Compound & Case & Method & Remark & Electron SBH at the interface on the tail side of the polarization vector [eV] & Electron SBH at the interface on the head side of the polarization vector [eV] & Depth of the valence-band maximum below the electrode Fermi level (P away from the interface) [eV] & Hole Schottky barrier height with polarization pointing toward the interface [eV] \\
\hline
a shorted capacitor of polar (Pca21) Hf0.5Zr0.5O2 (001) between N-ended TiN(111) electrodes & 8 cation planes thick, ordered alloy, rock-salt TiN strained to fit the film, abrupt single-domain model, polarization counted from cubic fluorite, with 1 O removed for each outermost cation at its top interface, polarized away from the top interface & LDA on r2SCAN+rVV10 geometries & the same calculation in HSE06 missed its lab check & 1.98 & 3.96 & 2.10 & 0.12 \\